- rhombohedral ZnMoF₆ [R3̄]: MS-B86bl net magnetization 0.2 μ_B/atom
- hexagonal molybdenum diselenide (MoSe₂) [P6̄m2], at 1.5 GPa: revTPSS energy at which optical absorption first reaches 10 per micrometre 1.809 eV, R at 589 nm 43.85 %, n at 589 nm 4.765, k at 589 nm 0.843, n at 193 nm 1.381, k at 193 nm 2.397 [measured: MoSe2 (2H, P63/mmc) at ambient pressure: refractive index = 4.93 (at 590 nm, Kramers-Kronig reflectivity)]
- tetragonal Ag₃NbO₄ [I4̄2m]: HSE06 hybrid DFT formation enthalpy -1.2 eV per atom
- monoclinic C₆F₄I₂ [P2₁/c], +1% biaxial strain in the (001) plane: rVV10 calculated direct band gap 2.549 eV
- Ca3PbSe4 [P4/mmm]: DFT (PBEsol) lowest Γ-point phonon frequency excluding acoustic modes (imaginary reported as negative) 39.85 cm⁻¹
- monoclinic Sr₂SnPbO₆ [C2/m]: MACE-MPA-0 (machine-learned potential) formation enthalpy -2.1 eV per atom
- cubic Zr₂Ru₆C [Fm3̄m]: mBEEF R at 589 nm 47.94 %, n at 589 nm 3.997, k at 589 nm 2.397, n at 193 nm 1.546, k at 193 nm 2.780
- trigonal Cs₂LiCrBr₆ [P3̄m1], spins parallel: r2SCAN meta-GGA largest atomic spin magnetic moment 2.936 Bohr magnetons
- Ba4Zr3O10 [I4/mmm]: rigid-ion Morse (force field) lowest Γ-point phonon frequency excluding acoustic modes (imaginary reported as negative) 50.62 cm⁻¹
- orthorhombic Ti₄Ge₃O [Cmmm]: HSE06 hybrid DFT formation enthalpy -0.8 eV per atom
- orthorhombic NdCN₂F [Cmcm]: MS1 directionally averaged hole effective mass (harmonic mean) 0.799 mₑ, largest atomic spin magnetic moment 2.579 Bohr magnetons
- orthorhombic Zr₃AlN [Cmcm], -1.5% uniaxial strain along [001]: r2SCAN meta-GGA DOS near EF (about ±0.2 eV) 0.539 states/eV per atom, strain energy per atom 2.698 meV atom⁻¹, uniaxial tensile stress (negative in compression) -3.374 GPa
- tetragonal Ac₂Y₄O₈IBr [I4/mmm]: HSE06 hybrid DFT calculated direct band gap 3.376 eV
- tetragonal MnGe₄Se₅ [I4]: DFT (PBEsol) (remark: not the ground state) atomic volume 21 Å^3/atom
- triclinic Ba₂Au₄Sn₂SeS₅Te₂ [P1], on the lattice of Ba2Ag4Sn2SeS5Te2: DFT (PBEsol) calculated band-gap energy 0.3 eV
- monoclinic MnS₅F [C2]: rev-vdW-DF2 formation enthalpy -0.5 eV per atom
- monoclinic Ga₂AlP₃ [Cm]: GFN1-xTB (tight binding) atomic volume 22 Å^3/atom
- monoclinic Bi₄Te₄SeS [P2/m], -0.75% uniaxial strain along [010]: HSE06+D3 a-axis length 7.398 angstrom, cell length b 4.230 angstrom, c-axis lattice parameter 10.52 angstrom, density 7.566 g/cm3, nearest-neighbor distance averaged over all atoms 3.017 angstrom, shortest Bi nearest-neighbour distance 3.005 angstrom
- monoclinic LiH₄PCO₃ [P2₁/c], -2.4% uniaxial strain along [010]: r²SCAN+D3(BJ) strain energy per atom 0.606 meV atom⁻¹, uniaxial tensile stress (negative in compression) -0.802 GPa
- orthorhombic Hg₃BeS₄ [Amm2]: r2SCAN meta-GGA average electron effective mass 0.10 mₑ
- monoclinic C₆N₆O₃ [P2₁], at 2 GPa: HSE06+D3 (remark: doubtful) directionally averaged hole effective mass (harmonic mean) 3.629 mₑ
- Fe5Zn [Cmmm]: BEEF-vdW DOS near EF (about ±0.2 eV) 0.728 states/eV per atom, spin polarisation near the Fermi level -7.52 %, largest atomic spin magnetic moment 2.356 Bohr magnetons
- Ca2MnCl6 [R-3]: r²SCAN+rVV10 GH 10.93 GPa, Young's modulus (Voigt–Reuss–Hill average) 27.71 GPa, elastic stiffness coefficient c11 55.94 GPa, elastic stiffness coefficient c12 15.75 GPa, elastic stiffness coefficient c13 9.35 GPa, elastic stiffness coefficient c33 20.74 GPa
- monoclinic Ti₆C₅S [C2/m]: optB86b-vdW DOS near EF (about ±0.4 eV) 0.314 states/eV per atom